- pyrite-type MgO₂: r²SCAN density 3.31 g/cm³, energy above competing phases 121 meV/atom, cohesive energy 4.33 eV/atom; vs measured: density 3.3 g/cm³, cohesive energy 303.6 kcal/mol (single crystal, atomization enthalpy at 298.15 K)
- Ni₂GeSi (P2₁/m): r²SCAN bulk modulus 163 GPa
- wurtz-stannite AgCd₂GaS₄: HSE lattice thermal conductivity along a at 300 K by the Boltzmann equation in HSE06 2.74 W/(m K), lattice thermal conductivity along b at 300 K by the Boltzmann equation in HSE06 2.51 W/(m K), lattice thermal conductivity along c at 300 K by the Boltzmann equation in HSE06 2.69 W/(m K), free path beyond which half of the heat is carried at 300 K by the Boltzmann equation in HSE06 112.0 nm, mean lattice thermal conductivity with one isotope of each element at 300 K by the Boltzmann equation in HSE06 2.67 W/(m K), share of the heat-carrying phonons' scattering that is by four-phonon collisions in HSE06 at 300 K 22.8 %
- PrBi₃Se₆ (P2₁/m): r2SCAN+rVV10 formation energy -0.86 eV per atom